Computed values

Crystal & Symmetry & System & Method & Result \\
\hline
triclinic CaSi$_{2}$O$_{5}$ & - & Si$_{i}$ defect, at the defect's most favorable μ limit & r²SCAN with HSE06 band edges & energy of formation for net charge +4 with the electron chemical potential at the VBM -7.88 eV; energy of formation for net charge +3 with the electron chemical potential at the VBM -4.93 eV; energy of formation for net charge +2 with the electron chemical potential at the VBM -1.71 eV; energy of formation for net charge +1 with the electron chemical potential at the VBM 2.31 eV; energy of formation for net charge 0 with the electron chemical potential at the VBM 6.63 eV; energy of formation for net charge -1 with the electron chemical potential at the VBM 11.87 eV \\
CuHg2AlSe4 & I-4 & Si on Al's site, in the growth that favours it most & r²SCAN+rVV10 with HSE06 band edges & energy of formation for net charge +1 with the electron chemical potential at the VBM -0.46 eV; energy of formation for net charge 0 with the electron chemical potential at the VBM 0.41 eV \\